First-principles data

binary-encounter-Bethe (BEB) theory on Hartree-Fock orbitals with an ωB97M-V threshold predicts that gaseous Mo(CO)5(CNMe) (name: pentacarbonyl(methyl isocyanide)molybdenum) (remark: not checked against measurements; its ionization threshold is unsure; Hartree-Fock's electronic state may differ from DFT's) has a total electron-impact ionization cross section at 8 eV of 0.212 Å², a total electron-impact ionization cross section at 10 eV of 1.36 Å², a total electron-impact ionization cross section at 12 eV of 2.47 Å², a total electron-impact ionization cross section at 15 eV of 3.91 Å², a total electron-impact ionization cross section at 20 eV of 7.54 Å² and a total electron-impact ionization cross section at 30 eV of 15.0 Å². r²SCAN+rVV10 predicts that sphalerite-structure Al0.75Sc0.25N:Lu (2.08 at.% of cations) (zero stress, one Al35Sc12LuN48 special quasirandom structure (SQS)) (remark: not checked against measurements) has a lattice constant a of 4.505 Å. transition-state theory on HSE06-D3(BJ)//r²SCAN+rVV10 gives the reaction N-H* + MoO2Br2 → N-MoO2Br* + HBr at a full inhibitor layer of acetic acid (bound by AcOH + NH2* → C2H3O2* + NH3; 4.3 per nm²) on amorphous Si3N4 surface with 4.3 NH2 nm⁻² and 4.3 NH nm⁻² (1.16 nm² surface unit cell, gas-phase pressure of 10 Pa) (remark: not checked against measurements; its edge-sharing tetrahedra may be unusually reactive; one patch of a glass that a learned potential made; the slab has a lower form; with estimated vibrations) a log10 of the net rate per site in s⁻¹, ignoring competing reactions (250 °C) of -3.8, a log10 of the net rate per site in s⁻¹, ignoring competing reactions (400 °C) of -3.1 and a log10 of the net rate per site in s⁻¹, ignoring competing reactions (550 °C) of -2.6. HSE06 ΔSCF on r²SCAN+rVV10 geometries gives a Hf atom (in H2HfI2N; bonded to N and 2 I, and to 2 O of the surface) of the adsorbed product of the step O-HfI3* + NH3 → O-HfI2(NH2)* + HI (earlier: HfI4 binds at O-H and loses I as HI) on α-cristobalite SiO2(101) with 4.9 single silanols per nm² (coverage 0.61 per nm²) (remark: its lab check passed, but had no case like this; its calibration, in a metal, may not carry over; the product may have lower forms; less sure for a transition metal in a compound) a core-level Hf 4f7/2 binding energy (from the vacuum level of the adsorbate-free surface, calibrated to one measured line) of 22.74 eV. RPBE//r²SCAN+rVV10 gives the etch step SF6(g) → F (on 2 Cu) + F (on 3 Cu) + SF4 (on 1 Cu), where the SF4 is held only through its F, with no bond from its S to the surface (SF6 breaking its S-F bond) on clean Cu(111) slab (simulation cell with a 0.88 nm² cross-section parallel to the surface) (remark: not checked against measurements) an adsorption energy before reaction (negative if bound) of 0.18 eV and a reaction energy (from the separated reactants to the product) of -1.07 eV. harmonic transition-state theory on RPBE//rev-vdW-DF2 gives the surface reaction SiHF_ads → SiH_ads + F_ads on tetragonal MoSi2(110) terminated by both Mo and Si atoms a log10 of the forward rate constant in s⁻¹ (200 °C) of 3.6, a log10 of the forward rate constant in s⁻¹ (300 °C) of 5.3, a log10 of the forward rate constant in s⁻¹ (400 °C) of 6.4 and a log10 of the backward rate constant in s⁻¹ (300 °C, per site at unit coverages) of 7.4. r²SCAN+rVV10 gives the reaction [C5H7O2]* + Ru(tmm)(CO)3 → [C5H7O2]Ru(tmm)(CO)2* + CO (Ru(tmm)(CO)3 = tricarbonyl(trimethylenemethane)ruthenium) at a full inhibitor layer of acetylacetone (enol) (bound by Hacac → C5H7O2* + ½ H2; 3.3 per nm²) on Mo(110) (clean surface) (cell footprint 1.54 nm²) (remark: not checked against measurements; a higher saddle may lie on the way; an unconfirmed saddle) a transition-state energy (relative to the separated reactants) of 2.49 eV and an activation barrier (from the adsorbed state) of 3.03 eV. DD-PBE0 on HSE06 geometries gives the Si-N pair (Si_In–N_O) in bixbyite indium oxide (charge +3, spin 1/2, on the In site with 6 O at a mean 2.19 Å, about C1 symmetry, nucleus: In with 5 O at 2.12 to 2.15 Å, 3.0 Å from the atom with the most spin) (remark: the isotropic part lacks core polarization) an isotropic ¹¹⁵In hyperfine coupling a of -14.3 MHz and an axial ¹¹⁵In hyperfine coupling b (A∥ = a + 2b) of 0.85 MHz.